First-principles data

Q: What does r2SCAN give for monoclinic (P21/c) Hf0.5Zr0.5O2 with Ce on 6.25% of the cation sites (clamped to the polar phase's (111) plane at -1% biaxial strain, in its own lowest orientation, one quasi-random Hf15Zr15Ce2O64 cell) (remark: not checked against measurements; the monoclinic phase is strongly distorted)?
A: The average low-frequency dielectric constant at constant strain is 26.9, the static permittivity normal to the film at fixed strain, with its long axis at about 55° to the film's normal, its twofold axis at about 55° to the film's normal and the normal within its acute angle is 24.6, the ⟨ε∞⟩ is 4.82, the lowest principal static dielectric constant at constant strain is 17.3, the intermediate principal static κ at fixed strain is 24.9 and the largest eigenvalue of the static dielectric tensor at fixed strain is 38.5.

Q: What does r²SCAN+rVV10 give for a free-standing (-111) film of 5 cation layers cut from monoclinic (P21/c) HfO2 (with 4 × (O replaced by 2 F) on each face per 44 Å² cell) (remark: not checked against measurements; the k-mesh can miss a band edge)?
A: The mean IE of the two faces is 10.00 eV, the Eea averaged over the two sides is 5.27 eV and the calculated electronic band gap (counting any surface states) is 4.73 eV.

Q: What does r2SCAN give for an In atom (neighbours O at 2.05, 2.13, 2.26, 2.28 and 2.40 Å; H at 1.83 Å; nearest metal Ga at 3.05 Å; 1.83 Å from the defect) at an O vacancy holding one H (charge +1; as H on metal; the missing O was bonded to 3 In and 1 Zn; nearest metals In at 1.9 Å, In at 2.2 Å, In at 2.3 Å, Ga at 3.5 Å and Zn at 3.5 Å) in a-In–Ga–Zn–O with cation ratio In:Ga:Zn = 2:1:1 (remark: not checked against measurements; a learned potential made the glass; includes a lasting rearrangement of the glass; without the cell's charged background, about 0.2 eV higher per unit of positive charge; with the core hole its sign may differ)?
A: The In 1s binding energy shift without final-state effects, relative to the In average in the defect-free film is 0.41 eV and the initial-state indium 1s core-electron binding energy minus that of the same atom without the defect is 0.46 eV.

Task: estimate the rev-vdW-DF2 result for Ru/β-Si₃N₄(0001) (single adatom, clean surface) (remark: the same calculation in r2SCAN+rVV10 missed its lab check on barriers; assumes that the spin changes freely along the path; the surface is metastable, as it has a lower form).
Answer: lowest hopping diffusion barrier 2.181 eV

Q: What does ωB97M-V without VV10//ωB97X-D3(BJ) give for gaseous Y(OMe)3 (name: trimethoxoyttrium) (remark: not checked against measurements)?
A: The rotationally averaged electronic polarisability in the static limit is 13.6 Å^3.

Q: What does rev-vdW-DF2 give for SiCl₂(ads) on the mixed Mo–Si termination of tetragonal MoSi₂(110)?
A: The shortest Si-Mo distance (adsorbate Si, surface Mo) is 2.38 angstrom and the d_Cl–Si of the adsorbed species is 2.10 angstrom.

Task: estimate the HSE06-D3(BJ)//r²SCAN+rVV10 result for the reaction Ga(CH3)2* + F* + Al(CH3)3(g) → Ga(CH3)3* + AlF(CH3)2(g) at a top Ga atom (originally bonded to 5 F) on (011̄2) GaF₃ at the fivefold site (surface unit cell of 2.01 nm²) (remark: not checked against measurements; a state may be metastable).
Answer: energy change on ligand uptake -0.11 eV

Q: What does r²SCAN+rVV10 give for the reaction Ga* + 3 F* + NMe3(g) → Ga vacancy + GaF3(NMe3)(g) at a top Ga atom (originally bonded to 3 F and 2 O) on fluorinated β-Ga2O3(010), with 11.6 F per nm² (1.37 nm² cell) (remark: not checked against measurements; the surface is metastable, as it has a lower form)?
A: The overall ΔE per removed atom is 2.94 eV.

Q: What does r²SCAN+rVV10 give for an O atom (bonded to C, and to Ti of the surface; O-C 1.24 Å, O-surface Ti 2.10 Å) of intact adsorbed W(CO)6 on bare TiN(100) (coverage 0.86 per nm²)?
A: The height above the topmost non-hydrogen atom of the adsorbate-free surface is 2.0 angstrom.

Task: estimate the r2SCAN result for polar orthorhombic HfO₂ doped with 6.25% Y (cation-site basis) with both compensating (1.56%) and uncompensated (3.12%) vacancies on the O sites (zero stress, single Hf₃₀Y₂O₆₁ SQS, homogeneous polarization switching via Pbcm, O ions crossing the cation planes) (remark: not checked against measurements; an electronic state is unsure).
Answer: polarisation switching barrier 173.6 meV per formula unit, energy of the switched state relative to the initial state, with the dopant sites unchanged 19.4 meV per formula unit and spontaneous polarisation along c, taken as half the switched charge 67.5 μC/cm²

Task: estimate the transition-state theory on r²SCAN+rVV10 result for one Kr atom in hydrogen-free a-SiOC containing 9 at.% carbon (Si₄₂C₁₀O₆₄ cell) (one amorphous cell, at its Si7O7 ring bottleneck, nearest atom 2.28 Å from the center in the gas-free matrix, minimum penetrant–matrix distance Kr–O 2.65 Å) (remark: not checked against measurements; the glass is a bond-switching model; uncertain by an order of magnitude or more; a real film may be far more permeable).
Answer: log10 permeability coefficient (mol m⁻¹ s⁻¹ Pa⁻¹) for that cell at 200 °C, dilute gas -31.7, log10 permeability coefficient (mol m⁻¹ s⁻¹ Pa⁻¹) for that cell at 400 °C, dilute gas -26.5 and log10 permeability coefficient (mol m⁻¹ s⁻¹ Pa⁻¹) for that cell at 900 °C, dilute gas -21.3

Task: estimate the HSE06 result for H at an interstitial site near the interface between HfO₂/SiO₂ and strained Si₀.₅Ge₀.₅(001) (in-plane lattice parameter of Si) (3.0 Å into the amorphous SiO2 from interface 2, the first interface of SiO2 with HfO2, bonded to 1 O at charge +1, bonded to 1 Si at charge -1) (remark: one site in one model).
Answer: M_tot (spin) for charge state -1 0.00 Bohr magnetons, length of the shortest bond formed by the H atom, with Si, charge state -1 1.465 angstrom and q_IAO(H), charge state -1 -0.18 e

Task: estimate the binary-encounter-Bethe (BEB) theory on Hartree-Fock orbitals with an ωB97M-V threshold result for gaseous GaHI2 (name: hydridodiiodogallium) (remark: not checked against measurements).
Answer: total electron ionization cross section at 70 eV 13.3 Å², total electron ionization cross section at 100 eV 12.3 Å², total electron ionization cross section at 200 eV 9.11 Å², total electron ionization cross section at 500 eV 5.21 Å² and total electron ionization cross section at 1000 eV 3.16 Å²

Q: What does PBEsol (partly with r²SCAN force constants) + T-matrix give for Ta on a lattice site (Ta(Ge)) in diamond-cubic germanium in Fd3̄m (net charge: -1, number of unpaired electrons: 2) (remark: not checked against measurements; leaves out scattering by the defect's spin or reorientation; from a small supercell, whose images affect the defect strongly; the host's gap nearly or wholly closes in this functional; sensitive to a small gap between the defect's levels)?
A: The phonon-scattering resonance frequency f_res is 1.5 THz.

Task: estimate the r2SCAN result for an O atom (bonded to 2 In and 2 Ga; 2.88 Å from the defect) at an O vacancy (charge 0; the missing O was bonded to 2 In and 2 Zn; nearest metals In at 1.5 Å, Zn at 2.3 Å, In at 2.3 Å, Zn at 3.3 Å and Ga at 3.4 Å) in low-density a-InGaZnO₄ (ρ = 5.24 g/cm³) (remark: not checked against measurements; a learned potential made the glass; with the core hole its sign may differ).
Answer: O 1s binding energy shift without final-state effects, relative to the O average in the defect-free film 0.49 eV and initial-state oxygen 1s core-electron binding energy minus that of the same atom without the defect -0.07 eV

Q: What does r²SCAN + transition-state theory with r²SCAN vibrations give for a missing Y atom (v(Y)) in Al₃Y in P6₃/mmc (remark: this method missed its lab check on diffusion in compounds; a lower path may exist; an unusually large prefactor, for which the harmonic approximation is untested)?
A: The log10 of the defect diffusivity in the basal plane in cm²/s at 300 °C is -31.4.

Task: estimate the r2SCAN result for P21/c HfO₂ with 6.25% of the cations replaced by Sc, charge-balanced by O vacancies at 1.56% site concentration (epitaxially strained to the (111) plane of the polar phase at 0% biaxial strain, in its own lowest-energy orientation, single Hf₃₀Sc₂O₆₃ SQS) (remark: not checked against measurements).
Answer: calculated electronic band gap (counting any defect levels) 4.27 eV

Q: What does r²SCAN+rVV10 give for NH₃ on clean RuAl(110) (intact molecule, surface coverage 1.00 nm^-2) (remark: this method missed its lab check)?
A: The adsorption energy, negative when adsorption is favourable is -1.18 eV.

Task: estimate the RPBE result for a pseudomorphic Pd overlayer on Rh(110) (remark: the same calculation in r2SCAN+rVV10 missed its lab check on wetting).
Answer: −E_ads per atom for the first monolayer, relative to free atoms (positive = bound) 3.45 eV and energy per film atom to move the first monolayer from on top of the substrate to just below its top layer 0.60 eV

Task: estimate the CCSD(T)//PBE0-D3(BJ) result for the gas-phase reaction RuF3 → RuF2 + F (remark: not checked against measurements; spin-orbit coupling is treated only roughly).
Answer: bond dissociation enthalpy at 298 K 300.2 kJ/mol

Q: What does ωB97X-D3(BJ) give for SiH₂I₂ + SiH₂ → SiH₂ISiH₂I (insertion, gas phase)?
A: The Hirshfeld (stockholder) charge on the silicon atom at the site of reaction in the product is 0.19 e.

Task: estimate the HSE06 result for interstitial hydrogen in amorphous indium zinc oxide (In:Zn = 1:1) (number of atoms: 162, sample index: 2, Fermi level: CBM, reference: ½H₂) (remark: a learned potential made the glass; not checked against measurements; the trap may ionise in a larger cell; includes a lasting rearrangement of the glass).
Answer: formation energy E_f at the most favorable site for OH with two neighboring trapped electrons at charge -1 0.02 eV

Q: What does r²SCAN+rVV10 with HSE06 band edges give for interstitial Ti in ZnTe in F-43m (with the pure elements as reservoirs) (remark: a lower state may be missing; not checked against measurements)?
A: The defect formation energy E^f for a mid-gap Fermi level is 1.28 eV and the most stable charge state with the Fermi level at midgap is 1 e.

Task: estimate the PBEsol on r²SCAN geometries result for an additional copper atom in the amorphous Al₃O₃N matrix (q = +1, midgap Fermi level, mean over the most stable site in each supercell) (remark: not checked against measurements; a learned potential made the glass; the glass settled further in some cells).
Answer: E_sol (ref. bulk Cu) 1.13 eV and E_sol vs. isolated Cu atom -2.94 eV

Q: What does optB88-vdW//rev-vdW-DF2 give for the surface reaction CHNH₂_ads → NH₂_ads + CH_ads over Cu(111) (remark: not checked against measurements)?
A: The energy change of the surface reaction, each species adsorbed on its own is 0.48 eV.

Q: What does ωB97X-D3(BJ) give for AlH(CH₃)₂ + HCl → AlH(CH₃)Cl + CH₄ (gas-phase protonolysis)?
A: The Al-Cl bond length in the first product (bond formed by the reaction) is 2.10 angstrom, the Mayer bond order of the new Al-Cl bond in the first product is 1.16, the Hirshfeld charge of Al in the first product is 0.55 e, the distance between the newly bonded H and C atoms in the second product is 1.10 angstrom and the MBO(H–C) for the new bond in the second product is 1.00.

Task: estimate the transition-state theory on rev-vdW-DF2//r²SCAN+rVV10 result for Hf(NO3)4 adsorbed on a full inhibitor layer of butanethiol (bound by BuSH → C4H9* + S* + ½ H2; 2.7 per nm²) on bare W(110) slab (1.48 nm² surface unit cell) (remark: not checked against measurements; its electronic state is in doubt; the adsorbed precursor is ionized, so this holds only at about one per cell; with estimated vibrations).
Answer: Arrhenius desorption activation energy of the intact molecule at 250 °C 0.78 eV, log10 of the rate constant for non-dissociative desorption in s⁻¹ at 150 °C 8.3, log10 of the rate constant for non-dissociative desorption in s⁻¹ at 250 °C 10.1 and log10 of the rate constant for non-dissociative desorption in s⁻¹ at 350 °C 11.3

Q: What does CCSD(T)//ωB97X-D3(BJ) give for the reaction CoF(CO)₂(g) + e⁻ → CoF(CO)(g) + CO⁺(g) + 2e⁻ (remark: not checked against measurements)?
A: The Eth (thermochemical, 0 K) is 14.86 eV.

Task: estimate the RPBE//rev-vdW-DF2 result for the CHCCH/Mo(110) adsorption system (remark: the same calculation in rev-vdW-DF2 missed its lab check).
Answer: formation energy with CH₄(g) and H₂(g) as reference states 3.09 eV

Task: estimate the LDA result for wurtzite GaN with In on 25% of the cation sites (stress-free, one quasi-random Ga36In12N48 cell, single domain) (remark: not checked against measurements).
Answer: second-order elastic constant C11 320 GPa, second-order elastic constant C12 132 GPa, second-order elastic constant C13 102 GPa, second-order elastic constant C33 351 GPa and second-order elastic constant C44 81 GPa

Task: estimate the r²SCAN+rVV10 result for one Pt atom on defect-free freestanding single-layer 1T-PtS₂ (at the top of the penetration barrier).
Answer: perpendicular distance from the mid-plane of the sheet 0.24 angstrom, atoms-in-molecules (AIM) charge on Pt 0.19 e, Hirshfeld magnetic moment of Pt 0.00 Bohr magnetons, net spin moment 0 Bohr magnetons, nearest-neighbour Pt–S distance 2.27 angstrom and shortest Pt–Pt interatomic distance 2.42 angstrom

Task: estimate the harmonic transition-state theory on r²SCAN+rVV10//rev-vdW-DF2 result for scission of surface-bound Al(C₂H₅)₂I into surface-bound Al(C₂H₅)I and C₂H₅ on the Al/Sc termination of Al₃Sc(111) (remark: the same calculation in rev-vdW-DF2 missed its lab check on barriers; an adsorbate has partly split).
Answer: log10 of the rate constant of the forward reaction in s⁻¹ at 200 °C 5.0, log10 of the rate constant of the forward reaction in s⁻¹ at 300 °C 6.2 and log10 of the rate constant of the forward reaction in s⁻¹ at 400 °C 7.1